At the PBEsol+DMFT level, Pd₂AuNiSn₄ intermetallic (space group P3̄m1, #164) shows a calculated energy gap of 0.00 eV.
According to HISS+SOC, Al₃In₂AsSb₄ (space group R3m, #160) (at the lattice parameters of In₂Ga₃AsSb₄) has a calculated energy gap of 0.56 eV.
According to PBEsol, Co8Ag (space group I4/mmm) has a crystal density of 9.471 g/cm^3, a nearest-neighbor distance averaged over all atoms of 2.378 Å, a lattice parameter a of 8.777 Å, a lattice constant c of 2.637 Å and an average distance from the Co site to its 10 nearest neighbors of 2.482 Å.
According to HSE12s, Hf5Pt4Au (space group P4/mmm) has an electronic density of states near the Fermi level (within about 0.2 eV) of 0.657 states/eV per atom.
At the optB88-vdW level, silver indium gallium selenide (Ag₂InGaSe₄) (space group I4̄, #82) (remark: doubtful: it includes the strain energy of another functional's geometry) shows an E_f of -0.32 eV per atom.
According to r2SCAN, Ta₄VW intermetallic (space group P4mm, #99) (remark: doubtful) has an energy relative to the Pmmm ordering of -1.233 meV per atom.
At the r2SCAN level, ordered Si₀.₅Ge₀.₃Sn₀.₂ (space group Cm, #8) (under uniaxial strain of +1.5% in the [001] direction) shows a cell volume per atom of 23.6 Å3/atom.
At the DSH level, Ba3W2O9 (space group R-3m) (at 6 GPa) shows a calculated energy gap of 5.09 eV.
According to r2SCAN, L10 GaNi₂Fe (space group I4/mmm, #139) (remark: doubtful: it relaxed to a cell whose proportions differ from the given one's by over 8%) has a cell volume per atom of 11.6 Å3/atom.
According to PBEsol, tin sulfide (Sn₆S₅) (space group C2/m, #12) (under uniaxial strain of -0.8% in the [001] direction) has a cell volume per atom of 23.5 Å3/atom.
Experimentally, TiB (Pnma) has a Young's modulus of 467 GPa (whisker). According to PBEsol, FeB-type titanium monoboride has an electronic density of states near the Fermi level (within about 0.2 eV) of 0.498 states/eV per atom, a modulus of rigidity (Hill average) of 200.4 GPa, a Young's modulus E in the Hill approximation of 460.8 GPa, a ν (Hill average) of 0.150, an aggregate compressional wave velocity VP of 10.19 km s⁻¹ and a vt (polycrystal) of 6.539 km s⁻¹.
According to HSE06+D3, C₁₀H₁₂O₈ (space group P1̄, #2) (pressurized to 1 GPa) has a calculated Eg (direct) of 4.584 eV.